Calculated properties

We ran LDA on Mg-doped BaZrO₃ perovskite (1 Mg replacing Ba per 8 f.u.) (stress-free, space group Amm2, pseudocubic axes a ≤ b ≤ c, single domain at 0 K and fixed strain) (remark: the same calculation in r2SCAN+rVV10 missed its lab check; the cell is polar, so this may be a frozen ferroelectric's response) and found that its mean static permittivity is 33.6, its static permittivity along a is 34.4, its static permittivity along b is 33.2 and its static permittivity along c is 33.2. When Hf₀.₅Zr₀.₅O₂ with the monoclinic P21/c structure and dual cation substitution by Y (6.25%) and P (6.25%) (fully relaxed, single Hf₁₄Zr₁₄Y₂P₂O₆₄ SQS) is calculated with HSE06, the mean static permittivity (at fixed strain) is 18.1, the lowest principal static permittivity (at fixed strain) is 15.3, the middle principal static permittivity (at fixed strain) is 17.3 and the highest principal static permittivity (at fixed strain) is 21.6.